Calculated properties

InGaZnO4 (amorphous), O atom (of a hydroxyl; neighbours Ga at 1.88 Å (which has 4 O), Zn at 2.06 Å (5 O); H at 0.992 Å; 0.99 Å from the defect) at interstitial H (charge +1; as a hydroxyl; nearest metals Zn at 2.3 Å, Ga at 2.4 Å, Zn at 2.8 Å, In at 3.0 Å and Ga at 3.1 Å), 1 eV broadening, energy scale calibrated to ZnO's measured peak
functional: r2SCAN with half a core hole
remark: such values missed their lab check; a learned potential made the glass; the structure isn't a minimum in HSE06; includes a lasting rearrangement of the glass
onset of the O K-edge absorption (where the cross-section reaches 0.25 Mb): 534.02 eV
centroid of the O K-edge absorption (over 528 to 548 eV): 540.07 eV
peak energy of the O K-edge absorption (1st of 3 peaks): 535.3 eV
peak energy of the O K-edge absorption (2nd of 3 peaks): 537.6 eV
peak energy of the O K-edge absorption (3rd of 3 peaks): 540.4 eV

indium zinc oxide (amorphous, 1 In per 1 Zn), O atom (neighbours Zn at 1.90 Å (which has 4 O), Zn at 1.96 Å (4 O), In at 2.18 Å (5 O), In at 2.44 Å (6 O); 1.56 Å from the defect) at an O vacancy (charge +2; the missing O was bonded to 3 In and 2 Zn; nearest metals In at 2.0 Å, In at 2.4 Å, Zn at 2.5 Å, Zn at 2.7 Å and In at 2.7 Å), 1 eV broadening, energy scale calibrated to ZnO's measured peak
functional: r2SCAN with a full core hole
remark: such values missed their lab check; a learned potential made the glass
onset of the O K-edge absorption (where the cross-section reaches 0.25 Mb): 531.66 eV
centroid of the O K-edge absorption (over 528 to 548 eV): 538.34 eV
peak energy of the O K-edge absorption (1st of 2 peaks): 533.1 eV
peak energy of the O K-edge absorption (2nd of 2 peaks): 537.6 eV

In-Ga-Zn oxide (amorphous, 5:1:3 metal atomic ratio), O atom (neighbours Ga at 1.80 Å (which has 4 O), In at 2.15 Å (6 O), In at 2.19 Å (6 O)), defect-free, quenched sample 1, 1 eV broadening, energy scale calibrated to ZnO's measured peak
functional: r2SCAN with a full core hole
remark: such values missed their lab check; a learned potential made the glass
onset of the O K-edge absorption (where the cross-section reaches 0.25 Mb): 532.12 eV
centroid of the O K-edge absorption (over 528 to 548 eV): 538.16 eV
peak energy of the O K-edge absorption (1st of 2 peaks): 534.0 eV
peak energy of the O K-edge absorption (2nd of 2 peaks): 537.3 eV

In-Ga-Zn oxide (amorphous, 1:3:6 metal atomic ratio), O atom (neighbours Zn at 1.90 Å (which has 3 O), Zn at 1.96 Å (4 O), Zn at 1.97 Å (4 O), Zn at 2.00 Å (4 O); 2.68 Å from the defect) at an O vacancy (charge +2; the missing O was bonded to 1 In and 2 Zn; nearest metals In at 2.1 Å, Zn at 2.3 Å, Zn at 3.0 Å, Ga at 3.3 Å and Zn at 3.4 Å), 1 eV broadening, energy scale calibrated to ZnO's measured peak
functional: r2SCAN with half a core hole
remark: such values missed their lab check; a learned potential made the glass
onset of the O K-edge absorption (where the cross-section reaches 0.25 Mb): 532.12 eV
centroid of the O K-edge absorption (over 528 to 548 eV): 539.00 eV
peak energy of the O K-edge absorption (1st of 2 peaks): 536.1 eV
peak energy of the O K-edge absorption (2nd of 2 peaks): 546.7 eV

amorphous In-Ga-Zn oxide (In:Ga:Zn = 10:1:1), O atom (neighbours Ga at 1.84 Å (which has 4 O), In at 2.08 Å (5 O), In at 2.13 Å (5 O)), defect-free, quenched sample 1, 1 eV broadening, energy scale calibrated to ZnO's measured peak
functional: LAK with a full core hole on r2SCAN geometries
remark: such values missed their lab check; a learned potential made the glass
onset of the O K-edge absorption (where the cross-section reaches 0.25 Mb): 531.62 eV
centroid of the O K-edge absorption (over 528 to 548 eV): 538.53 eV
peak energy of the O K-edge absorption (1st of 2 peaks): 533.9 eV
peak energy of the O K-edge absorption (2nd of 2 peaks): 540.0 eV

In-Ga-Zn oxide (amorphous, 1:1:2 metal atomic ratio), O atom (neighbours Zn at 1.84 Å (which has 3 O), Zn at 1.95 Å (4 O), Zn at 2.16 Å (5 O), In at 2.21 Å (6 O)), defect-free, quenched sample 1, 1 eV broadening, energy scale calibrated to ZnO's measured peak
functional: LAK with a full core hole on r2SCAN geometries
remark: such values missed their lab check; a learned potential made the glass
onset of the O K-edge absorption (where the cross-section reaches 0.25 Mb): 531.63 eV
centroid of the O K-edge absorption (over 528 to 548 eV): 538.63 eV
peak energy of the O K-edge absorption (1st of 3 peaks): 534.0 eV
peak energy of the O K-edge absorption (2nd of 3 peaks): 538.0 eV
peak energy of the O K-edge absorption (3rd of 3 peaks): 544.0 eV

In-Ga-Zn oxide (amorphous, 2:1:1 metal atomic ratio), O atom (neighbours In at 2.02 Å (which has 5 O), In at 2.14 Å (6 O), In at 2.14 Å (6 O)), defect-free, quenched sample 2, 1 eV broadening, energy scale calibrated to ZnO's measured peak
functional: LAK with a full core hole on r2SCAN geometries
remark: such values missed their lab check; a learned potential made the glass
onset of the O K-edge absorption (where the cross-section reaches 0.25 Mb): 530.92 eV
centroid of the O K-edge absorption (over 528 to 548 eV): 538.10 eV
peak energy of the O K-edge absorption (1st of 4 peaks): 533.2 eV
peak energy of the O K-edge absorption (2nd of 4 peaks): 535.1 eV
peak energy of the O K-edge absorption (3rd of 4 peaks): 537.6 eV
peak energy of the O K-edge absorption (4th of 4 peaks): 543.6 eV

In-Ga-Zn oxide (amorphous, 3:1:1 metal atomic ratio), O atom (neighbours Ga at 1.95 Å (which has 5 O), In at 2.12 Å (6 O), In at 2.18 Å (6 O), In at 2.18 Å (6 O)), defect-free, quenched sample 3, 1 eV broadening, energy scale calibrated to ZnO's measured peak
functional: LAK with a full core hole on r2SCAN geometries
remark: such values missed their lab check; a learned potential made the glass
onset of the O K-edge absorption (where the cross-section reaches 0.25 Mb): 532.32 eV
centroid of the O K-edge absorption (over 528 to 548 eV): 538.72 eV
peak energy of the O K-edge absorption (1st of 2 peaks): 534.1 eV
peak energy of the O K-edge absorption (2nd of 2 peaks): 539.3 eV

amorphous In-Zn oxide (In:Zn = 1:3), O atom (neighbours Zn at 1.89 Å (which has 4 O), Zn at 1.94 Å (4 O), Zn at 1.98 Å (4 O), Zn at 2.08 Å (4 O)), defect-free, quenched sample 2, 1 eV broadening, energy scale calibrated to ZnO's measured peak
functional: LAK with a full core hole on r2SCAN geometries
remark: such values missed their lab check; a learned potential made the glass
onset of the O K-edge absorption (where the cross-section reaches 0.25 Mb): 532.19 eV
centroid of the O K-edge absorption (over 528 to 548 eV): 538.69 eV
peak energy of the O K-edge absorption (1st of 3 peaks): 534.6 eV
peak energy of the O K-edge absorption (2nd of 3 peaks): 537.7 eV
peak energy of the O K-edge absorption (3rd of 3 peaks): 545.1 eV

In-Ga-Zn oxide (amorphous, 1:1:4 metal atomic ratio), O atom (neighbours Ga at 1.89 Å (which has 4 O), Zn at 2.03 Å (4 O), Ga at 2.15 Å (5 O), In at 2.17 Å (5 O)), defect-free, quenched sample 3, 1 eV broadening, energy scale calibrated to ZnO's measured peak
functional: r2SCAN with half a core hole
remark: such values missed their lab check; a learned potential made the glass
onset of the O K-edge absorption (where the cross-section reaches 0.25 Mb): 532.19 eV
centroid of the O K-edge absorption (over 528 to 548 eV): 539.00 eV
peak energy of the O K-edge absorption (1st of 4 peaks): 534.6 eV
peak energy of the O K-edge absorption (2nd of 4 peaks): 536.4 eV
peak energy of the O K-edge absorption (3rd of 4 peaks): 539.8 eV
peak energy of the O K-edge absorption (4th of 4 peaks): 543.8 eV

amorphous In-Ga-Zn oxide (In:Ga:Zn = 3:1:2), O atom (neighbours Ga at 1.96 Å (which has 5 O), In at 2.04 Å (5 O), In at 2.20 Å (5 O), In at 2.24 Å (6 O)), defect-free, quenched sample 4, rearranged to a lower form, 1 eV broadening, energy scale calibrated to ZnO's measured peak
functional: r2SCAN with half a core hole
remark: such values missed their lab check; a learned potential made the glass
onset of the O K-edge absorption (where the cross-section reaches 0.25 Mb): 531.86 eV
centroid of the O K-edge absorption (over 528 to 548 eV): 538.72 eV
peak energy of the O K-edge absorption (1st of 4 peaks): 533.5 eV
peak energy of the O K-edge absorption (2nd of 4 peaks): 535.5 eV
peak energy of the O K-edge absorption (3rd of 4 peaks): 538.1 eV
peak energy of the O K-edge absorption (4th of 4 peaks): 540.0 eV

indium gallium oxide (amorphous, 1 In per 1 Ga), O atom (neighbours Ga at 1.85 Å (which has 5 O), In at 2.02 Å (6 O), In at 2.22 Å (6 O)), defect-free, quenched sample 2, 1 eV broadening, energy scale calibrated to ZnO's measured peak
functional: r2SCAN with half a core hole
remark: such values missed their lab check; a learned potential made the glass
onset of the O K-edge absorption (where the cross-section reaches 0.25 Mb): 531.52 eV
centroid of the O K-edge absorption (over 528 to 548 eV): 538.98 eV
peak energy of the O K-edge absorption (1st of 5 peaks): 532.8 eV
peak energy of the O K-edge absorption (2nd of 5 peaks): 534.7 eV
peak energy of the O K-edge absorption (3rd of 5 peaks): 538.7 eV
peak energy of the O K-edge absorption (4th of 5 peaks): 541.6 eV